Calculated properties

1. [Sn(C6H5O2)(H2O)2]⁺(aq), distorted seesaw, singlet, ligand bound by 1 phenolic O and 1 phenolic OH, protonated at coordinated phenolic O; ligand, in any protonation state: catecholate: B3LYP-D4/C-PCM with no outer waters largest harmonic wavenumber 3807 1/cm
2. [Zn(NH2OH)3(H2O)3]2+ cation in aqueous media, octahedral, singlet, ligand bound by 1 O on N and 2 amine N, protonated at O on N ×2 and amine N; ligand, in any protonation state: hydroxylamine: B3LYP-D4/C-PCM with no outer waters largest harmonic wavenumber 3830 1/cm
3. aqueous [Mn(HSO4)(H2O)5]⁺, octahedral, sextet, ligand bound by 1 sulfuryl O, protonated at sulfuryl O; ligand, in any protonation state: sulfate: B3LYP-D4/C-PCM with no outer waters largest harmonic wavenumber 3829 1/cm
4. aqueous [Sc(HSO4)(H2O)6]²⁺, capped octahedral, singlet, ligand bound by 1 sulfuryl O, protonated at sulfuryl O; ligand, in any protonation state: sulfate: B3LYP-D4/C-PCM with no outer waters largest harmonic wavenumber 3820 1/cm